DFT results

trigonal InMnGaF6 (P312, no. 149), +3% (0001) biaxial strain / r2SCAN+rVV10 / volume: 16 Å³/atom
monoclinic Cu2Al5 (C2/m, no. 12) / HSE / calculated band gap: 0.0 eV